DFT results

γ-magnesium orthosilicate; PBEsol; bulk modulus B: 184 GPa; vs measured: bulk modulus = 185 GPa (ringwoodite (γ, spinel), 298 K)
ordered Na0.5Li0.5NO3 [R-3]; PBEsol; bulk modulus B: 36 GPa
hexagonal WO3 [P6/mmm]; PBEsol; bulk modulus B: 186 GPa; vs measured: WO3 (P21/c): bulk modulus = 27 GPa
ZnCd3Se4 [I-42m]; PBE+D3(BJ); bulk modulus B: 32 GPa
AlSb [F-43m]; PBE+D4; bulk modulus B: 55 GPa; vs measured: bulk modulus = 59 GPa (zincblende)
Al1 Rh1 Ru1 Ti1 [P4mm]; PBEsol (remark: doubtful: differences from other cells or methods may come from unequal k-meshes, smearings or other settings); bulk modulus B: 221 GPa
Fe1 Ni1 Pd1 Pt1 [Pmmm]; PET-OMat-S (machine-learned potential); bulk modulus B: 142 GPa
Hf1 N3 Zr2 [Immm]; PBE; bulk modulus B: 255 GPa
Co4 Cu1 Ir1 Mo1 W1 [Pm]; PET-OMat-S (machine-learned potential); bulk modulus B: 242 GPa
ordered Hf0.25Zr0.5Ti0.25N [Pmm2]; PET-MAD-S 1.6 (machine-learned potential); bulk modulus B: 219 GPa
ordered In0.5Ga0.5S [P3m1]; PBE+D3(BJ); bulk modulus B: 32 GPa
Al1 Cu1 Ti2 [Cmmm]; MACE-MPA-0 (machine-learned potential); bulk modulus B: 116 GPa
Br1 Ca1 P1 Sr1 [P4/mmm]; PBE; bulk modulus B: 41 GPa
Fe3CoNi2 [C2/m]; MEAM (force field) (remark: doubtful: it relaxed to a cell whose proportions differ from the given one's by over 8%); bulk modulus B: 191 GPa
Ir1 Pt1 Si2 [P2_1/m]; PET-MAD-S 1.6 (machine-learned potential); bulk modulus B: 175 GPa
ordered Sb2Te2.5Se0.5 [Pm]; PBE+D3(BJ); bulk modulus B: 39 GPa
ordered CdSe0.5S0.5 [Cm]; PBEsol; bulk modulus B: 56 GPa
InGa3P2Sb2 [Fmm2]; PBEsol; bulk modulus B: 61 GPa
Co3 Si5 Zn1 [P3m1]; SevenNet-0 (machine-learned potential); bulk modulus B: 150 GPa
As1 Br1 Ca1 Sr1 [P4/mmm]; PBE; bulk modulus B: 37 GPa
Mg1 O4 Sn1 Zn1 [Imma]; MACE-MPA-0 (machine-learned potential); bulk modulus B: 151 GPa
Na3Y3Se2S4 [P-1]; PBEsol; bulk modulus B: 46 GPa
ordered In0.5Al0.5As0.5Sb0.5 [Pm]; PBE; bulk modulus B: 48 GPa
Ga5AlAs5Sb [P3m1]; PBEsol; bulk modulus B: 65 GPa